| Compound | Space group | System | Theory | Remark | Result | lab value |
|---|---|---|---|---|---|---|
| NSeTa | P2₁/c, monoclinic | +1.6% uniaxial strain parallel to [010] | DFT-r2SCAN | - | lattice constant a 5.426 Å; lattice constant b 5.824 Å; lattice constant c 5.635 Å; density 10.32 g/cm³; mean distance to the nearest neighbour 2.241 Å; shortest distance from Se to its first shell of neighbours 2.629 Å | - |
| cubic SrTiO3 | Pm-3m | -1% biaxial strain in the (001) plane | GW (G₀W₀@PBE) | - | computed band gap 3.21 eV | unstrained SrTiO3 (cubic perovskite, Pm-3m): band gap 3.2 eV |
| AlCu | P6̄m2, hexagonal | - | EAM (force field) | doubtful: it relaxed to a cell whose proportions differ from the given one's by over 8% | lowest optical phonon at the zone centre (negative if imaginary) 115.3 cm⁻¹ | - |
| TiMoN2 | P-6 | +2% uniaxial strain along [11-20], other dimensions held | DFT-r2SCAN | - | computed band gap 0.00 eV | - |
| Hf₂NP | R3̄m, rhombohedral | - | rev-vdW-DF2 | - | volume 14.5 Å³ per atom | - |
| O₇Rb₂V₂Zn | Cc, monoclinic | - | DFT-r2SCAN | - | largest spin moment on one atom 0.000 μB | - |
| Pt10GaAlP2 | Pmmm | - | SevenNet-0 (machine-learned potential) | - | bulk modulus 221 GPa | - |
| CHfN₄V₄ | R3m, rhombohedral | - | MACE-MPA-0 (machine-learned potential) | without LO-TO splitting | top optical phonon 547 cm⁻¹ | - |
| O₆Si₂Zr | C222, orthorhombic | biaxially strained by +3.6% in the (001) plane, cell otherwise fixed | mBJ | - | computed smallest direct gap 5.966 eV | - |
| ordered Sn₀.₁₂₅Ge₀.₂₅Si₀.₆₂₅ | P3m1, trigonal | -0.8% equibiaxial strain in (0001) | DFT-r2SCAN | - | strain normal to the (0001) plane 0.312 % | - |
| SeSn | - | 2D sheet | optB86b-vdW | - | electron affinity 3.52 eV | - |
| MoNbSSe₃ | P3m1, trigonal | - | GFN1-xTB (tight binding) | doubtful: it relaxed to a cell whose proportions differ from the given one's by over 8% | volume 18.2 Å³ per atom | - |
| AuCdLiSn | F4̄3m, cubic | - | DFT-PBEsol | - | bulk modulus 73 GPa | - |
| Fe4Mn | I4/mmm | - | DFT-PBEsol | - | density 8.579 g/cm³; mean distance to the nearest neighbour 2.407 Å; lattice constant a 2.775 Å; lattice constant c 13.99 Å; mean distance from the Mn site to its 8 nearest neighbours 2.403 Å | - |
| ordered Ta₀.₅Nb₁.₅CN | Pmm2, orthorhombic | +1.5% equibiaxial strain in (001) | DFT-r2SCAN | - | density of states within about 0.2 eV of the Fermi level 0.544 states/eV per atom; energy relative to the unstrained cell 10.80 meV/atom; mean in-plane stress, positive in tension 10.20 GPa | - |
| AlB4N5 | Cm | at 8 GPa | rev-vdW-DF2 | - | longest distance from Al to its first shell of neighbours 1.827 Å; change in volume -11.16 % | - |
| La₂O₆SnTi | R3̄, rhombohedral | - | mBJ | - | mean electron mass 1.32 electron masses | - |
| Ca₂O₆SnTi | P4/mmm, tetragonal | - | WC | doubtful: it includes the strain energy of another functional's geometry | energy of formation -2.66 eV per atom | - |
| As₂In₃P | Pmm2, orthorhombic | -2% equibiaxial strain in (001) | DFT-r2SCAN | - | lattice constant a 4.188 Å; lattice constant b 12.57 Å; lattice constant c 6.161 Å; density 5.380 g/cm³; mean distance to the nearest neighbour 2.582 Å; shortest distance from P to its first shell of neighbours 2.554 Å | - |
| Ti3Co3GeSi2 | P-6 | - | MACE-MPA-0 (machine-learned potential) | without LO-TO splitting | top optical phonon 410 cm⁻¹ | - |
| BiCuS₃ | C2/m, monoclinic | under an applied pressure of 6 GPa | DFT-PBEsol | - | density 6.189 g/cm³; mean distance to the nearest neighbour 2.282 Å; shortest distance from Bi to another atom 2.547 Å | - |
| Ga6InN7 | R-3m | - | PET-OMat-S (machine-learned potential) | - | energy of formation 0.03 eV per atom | - |
| Ni₃Pt | Pmmm, orthorhombic | - | DFT-PBEsol | - | longest distance from Ni to its first shell of neighbours 2.698 Å | - |
| Al₂BiP | R3m, rhombohedral | - | DFT-r2SCAN | - | energy of formation -0.24 eV per atom | - |
| C₂HfSi | P6₃mc, hexagonal | - | DFT-PBEsol | - | energy of formation -0.06 eV per atom | - |
| ordered Mg₀.₅Zn₀.₅Si₂O₅ | Amm2, orthorhombic | - | DFT-PBEsol | - | mean electron mass 0.41 electron masses | - |
| Ba₃Mg₂Sb₁₀Ta₃ | Amm2, orthorhombic | - | PET-MAD-S 1.6 (machine-learned potential) | - | lowest optical phonon at the zone centre (negative if imaginary) -70.54 cm⁻¹ | - |
| S₈Sn₃Zr | - | 2D sheet | DFT-PBEsol | - | electron affinity 5.89 eV | - |
| MoTe2 | - | sheet | DFT-r2SCAN | - | computed band gap 1.15 eV | - |
| PdRuSi₂ | Pmn2₁, orthorhombic | - | PET-OMat-S (machine-learned potential) | - | energy of formation -0.58 eV per atom | - |
| ordered Zr₀.₅Ti₀.₅Si₀.₅Ge₀.₅ | Pm, monoclinic | -0.75% equibiaxial strain in (001) | PET-OMAD-S (machine-learned potential) | - | energy relative to the unstrained cell 1.426 meV/atom; mean in-plane stress, positive in tension -1.864 GPa | - |
| BiSc₃Se₃Te₃ | - | 2D sheet | DFT-PBEsol | - | mean electron mass 0.73 electron masses | - |